{"compound": "NaAu(CN₃S₂)₂·3H₂O", "space_group": "P-1", "system": "(010) surface, outermost layer N, subsurface N and NH", "method": "r²SCAN+rVV10", "specific surface energy [J m⁻²]": 0.16}
{"compound": "CeCs₂Cl₆", "space_group": "P-3m1", "system": "(0001) surface, outermost layer Cs, subsurface 3 Cl", "method": "r²SCAN+rVV10", "specific surface energy [J m⁻²]": 0.16}
{"compound": "NiAs-type TiAs", "system": "(0001) surface, outermost layer a half layer of As, subsurface Ti", "method": "r²SCAN", "specific surface energy [J m⁻²]": 1.92}
{"compound": "Au₂Ir₃La₆", "space_group": "C2/m", "system": "(10-1) surface, outermost layer La, subsurface 2 La", "method": "r²SCAN", "specific surface energy [J m⁻²]": 0.71}
{"compound": "Ge₃As₂Se₆", "space_group": "R-3m", "system": "(0001) surface, outermost layer Se, subsurface As", "method": "r²SCAN+rVV10", "specific surface energy [J m⁻²]": 0.17}
{"compound": "Ca₂Sb₂S₅", "space_group": "P2₁/c", "system": "(100) surface, outermost layer S, subsurface Ca", "method": "r²SCAN+rVV10", "specific surface energy [J m⁻²]": 0.43}
{"compound": "RuGaSbO₆", "space_group": "P4₂nm", "system": "(110) surface, outermost layer 3 O, subsurface Ga₂Ru₂Sb₂O₆", "method": "r²SCAN", "specific surface energy [J m⁻²]": 1.28}
{"compound": "ordered Ga₀.₅Al₁.₅O₃", "space_group": "P-1", "system": "(101) surface, outermost layer GaAl, subsurface 2 O", "method": "r²SCAN", "specific surface energy [J m⁻²]": 1.35}
{"compound": "α-Zr", "space_group": "P63/mmc", "system": "(10-10) surface, ending in Zr over Zr", "method": "r²SCAN", "specific surface energy [J m⁻²]": 1.82, "measured": "Zr (α (hcp), P63/mmc): mean surface energy 1.9 J/m²"}
{"compound": "B20-type MnGe", "system": "(110) surface, outermost layer Ge, subsurface MnGe", "method": "r²SCAN", "specific surface energy [J m⁻²]": 0.87}
{"compound": "Ga₂CaAs₂", "space_group": "P6₃/mmc", "system": "(10-11) surface, outermost layer a half layer of CaGa₂, subsurface Ga", "method": "r²SCAN", "specific surface energy [J m⁻²]": 0.85}
{"compound": "wurtzite-stannite MnCu₂SiS₄", "system": "(120) surface, outermost layer CuS, subsurface MnS and S", "method": "r²SCAN", "specific surface energy [J m⁻²]": 0.34}
{"compound": "Ru₃W", "space_group": "P6₃/mmc", "system": "(10-10) surface, outermost layer 2 Ru, subsurface WRu", "method": "r²SCAN", "specific surface energy [J m⁻²]": 2.73}
{"compound": "Al₂GaCo₃", "space_group": "P4/mmm", "system": "(110) surface, outermost layer Al2GaCo3, subsurface Al2GaCo3", "method": "r²SCAN", "specific surface energy [J m⁻²]": 2.05}
{"compound": "Al₂Ba₃P₄", "space_group": "Pnma", "system": "(011) surface, outermost layer Ba, subsurface P", "method": "r²SCAN+rVV10", "specific surface energy [J m⁻²]": 0.82}
{"compound": "mullite-type Al₄Bi₂O₉", "system": "(100) surface, outermost layer Bi, subsurface AlO₂", "method": "r²SCAN", "specific surface energy [J m⁻²]": 1.20}
{"compound": "PdZnSrF₆", "space_group": "P312", "system": "(11-20) surface, outermost layer F, subsurface F and F", "method": "r²SCAN", "specific surface energy [J m⁻²]": 0.55}
{"compound": "VMg₂O₄", "space_group": "I4₁/amd", "system": "(001) surface, outermost layer a half layer of Mg₂O₄, subsurface V and Mg₂O₄", "method": "r²SCAN+U", "specific surface energy [J m⁻²]": 1.07}
{"compound": "NaHF₂", "space_group": "Pnnm", "system": "(001) surface, outermost layer NaHF₂, subsurface NaHF₂", "method": "r²SCAN", "specific surface energy [J m⁻²]": 0.37}
{"compound": "PbZrF6", "space_group": "Cmme", "system": "(110) surface, ending in 2 F over F", "method": "r²SCAN", "specific surface energy [J m⁻²]": 0.40}
{"compound": "ordered Hf₀.₅Zr₀.₅O₂", "space_group": "I4₁md", "system": "(110) surface, outermost layer 2 O, subsurface HfZr", "method": "r²SCAN", "specific surface energy [J m⁻²]": 1.41}
{"compound": "Cr₄Zr₂Si₅", "space_group": "Ibam", "system": "(101) surface, outermost layer Si, subsurface Zr and Si", "method": "r²SCAN", "specific surface energy [J m⁻²]": 1.78}
{"compound": "Cu₂BaGe₂O₇", "space_group": "Pnma", "system": "(100) surface, outermost layer O, subsurface BaGe₂, 2 O and 4 O", "method": "r²SCAN", "specific surface energy [J m⁻²]": 0.86}
{"compound": "NaUO₅B", "space_group": "Pbcm", "system": "(010) surface, outermost layer O, subsurface U", "method": "r²SCAN", "specific surface energy [J m⁻²]": 0.75}
{"compound": "Cu₂GeSe₃", "space_group": "Cc", "system": "(010) surface, outermost layer CuGeSe₂, subsurface Cu₂Se₂", "method": "r²SCAN", "specific surface energy [J m⁻²]": 0.41}
{"compound": "WSeS", "space_group": "P-3m1", "system": "(0001) surface, ending in S over W, S and Se", "method": "r²SCAN+rVV10", "specific surface energy [J m⁻²]": 0.19}
{"compound": "Fe₃VZr₂", "space_group": "R-3m", "system": "(10-11) surface, outermost layer a half layer of Fe, subsurface Zr", "method": "r²SCAN", "specific surface energy [J m⁻²]": 2.49}
{"compound": "Ga₄Co₃", "space_group": "R-3m", "system": "(0001) surface, outermost layer Ga, subsurface Co", "method": "r²SCAN", "specific surface energy [J m⁻²]": 1.48}
{"compound": "V₂Rb₃Br₉", "space_group": "P6₃/mmc", "system": "(10-11) surface, outermost layer Br, subsurface Rb", "method": "r²SCAN+U+rVV10", "specific surface energy [J m⁻²]": 0.23}
{"compound": "MoVAlO₇", "space_group": "Pnma", "system": "(010) surface, outermost layer 2 O, subsurface AlVMoO₃", "method": "r²SCAN", "specific surface energy [J m⁻²]": 0.79}
{"compound": "PtScSi", "space_group": "Pnma", "system": "(101) surface, outermost layer Sc₂PtSi, subsurface Pt", "method": "r²SCAN", "specific surface energy [J m⁻²]": 1.52}
{"compound": "Sc4CSb2", "space_group": "I4/mmm", "system": "(001) surface, ending in Sc over Sb", "method": "r²SCAN", "specific surface energy [J m⁻²]": 0.59}